{"compound": "KHSe", "space_group": "P2₁/m, #11", "system": "lattice parameters set to RbHSe values", "method": "GGA-PBEsol", "Hill-averaged shear modulus G_H [GPa]": 3.32, "polycrystalline Young's modulus (Hill) [GPa]": 8.62, "ν_VRH": 0.297, "longitudinal wave speed c_L in a polycrystal [km s⁻¹]": 2.214, "transverse elastic wave velocity in the polycrystal [km s⁻¹]": 1.190}
{"compound": "CsHgAlCl₆", "space_group": "P312, #149", "method": "r²SCAN", "Hill-averaged shear modulus G_H [GPa]": 5.77, "polycrystalline Young's modulus (Hill) [GPa]": 15.68, "elastic modulus C11 [GPa]": 33.57, "elastic modulus C12 [GPa]": 21.10, "elastic modulus C13 [GPa]": 11.82}
{"compound": "Y₂PdMn₃Ga₄", "space_group": "P-4m2, #115", "method": "PET-OMat-S (machine-learned potential)", "remark": "doubtful: it relaxed to a cell whose proportions differ from the given one's by over 8%", "Hill-averaged shear modulus G_H [GPa]": 25.13, "polycrystalline Young's modulus (Hill) [GPa]": 65.90, "elastic modulus C11 [GPa]": 76.43, "elastic modulus C12 [GPa]": 54.79, "elastic modulus C13 [GPa]": 46.18, "elastic modulus C33 [GPa]": 77.43}
{"compound": "Nb5W4Ta", "space_group": "P4/mmm", "method": "SevenNet-l3i5 (machine-learned potential)", "Hill-averaged shear modulus G_H [GPa]": 37.59, "polycrystalline Young's modulus (Hill) [GPa]": 106.8, "elastic modulus C11 [GPa]": 287.8, "elastic modulus C12 [GPa]": 197.1, "elastic modulus C13 [GPa]": 192.5, "elastic modulus C33 [GPa]": 279.8}
{"compound": "Mn₃Ge", "space_group": "Pm-3n, #223", "system": "lattice parameters set to Mo₃Ge values", "method": "MACE-MPA-0 (machine-learned potential)", "Hill-averaged shear modulus G_H [GPa]": 38.54, "polycrystalline Young's modulus (Hill) [GPa]": 67.05, "elastic modulus C11 [GPa]": 65.24, "elastic modulus C12 [GPa]": -6.02, "elastic modulus C44 [GPa]": 40.61, "ν_VRH": -0.130}
{"compound": "Sc₃RhCu₂Ge₃", "space_group": "Amm2, #38", "method": "SevenNet-l3i5 (machine-learned potential)", "Hill-averaged shear modulus G_H [GPa]": 41.34, "polycrystalline Young's modulus (Hill) [GPa]": 110.9, "ν_VRH": 0.341, "longitudinal wave speed c_L in a polycrystal [km s⁻¹]": 5.141, "transverse elastic wave velocity in the polycrystal [km s⁻¹]": 2.524, "Debye temperature from elastic constants [K]": 331.0}
{"compound": "Ca2ZnO3", "space_group": "P-3m1", "method": "rigid-ion Morse (force field)", "Hill-averaged shear modulus G_H [GPa]": 54.50, "polycrystalline Young's modulus (Hill) [GPa]": 143.7, "elastic modulus C11 [GPa]": 178.7, "elastic modulus C12 [GPa]": 112.0, "elastic modulus C13 [GPa]": 92.94, "elastic modulus C33 [GPa]": 232.8}
{"compound": "C₁₀F₄N₄S₄", "space_group": "P2₁/c, #14", "method": "rVV10", "Hill-averaged shear modulus G_H [GPa]": 5.06, "polycrystalline Young's modulus (Hill) [GPa]": 13.45, "ν_VRH": 0.329}
{"compound": "La₂Se₂HF", "space_group": "P-6m2, #187", "method": "PET-MAD-S 1.6+D3(BJ) (machine-learned potential)", "Hill-averaged shear modulus G_H [GPa]": 43.37, "polycrystalline Young's modulus (Hill) [GPa]": 109.5, "elastic modulus C11 [GPa]": 152.1, "elastic modulus C12 [GPa]": 65.25, "elastic modulus C13 [GPa]": 40.70, "elastic modulus C33 [GPa]": 109.4}
{"compound": "CoNi₂InSb", "space_group": "P3m1, #156", "method": "PET-OMat-S (machine-learned potential)", "Hill-averaged shear modulus G_H [GPa]": 49.02, "polycrystalline Young's modulus (Hill) [GPa]": 130.1, "elastic modulus C11 [GPa]": 203.0, "elastic modulus C12 [GPa]": 129.8, "elastic modulus C13 [GPa]": 65.51, "elastic modulus C33 [GPa]": 208.0}
{"compound": "Rb3TaCO8", "space_group": "Cm", "method": "PET-MAD-S 1.6 (machine-learned potential)", "Hill-averaged shear modulus G_H [GPa]": 11.89, "polycrystalline Young's modulus (Hill) [GPa]": 31.26, "ν_VRH": 0.314, "longitudinal wave speed c_L in a polycrystal [km s⁻¹]": 3.215, "transverse elastic wave velocity in the polycrystal [km s⁻¹]": 1.673, "Debye temperature from elastic constants [K]": 215.3}
{"compound": "MnFePt₄Ga₂", "space_group": "P4/mmm, #123", "method": "MACE-MPA-0 (machine-learned potential)", "Hill-averaged shear modulus G_H [GPa]": 56.86, "polycrystalline Young's modulus (Hill) [GPa]": 154.6, "elastic modulus C11 [GPa]": 232.7, "elastic modulus C12 [GPa]": 155.7, "elastic modulus C13 [GPa]": 158.7, "elastic modulus C33 [GPa]": 243.3}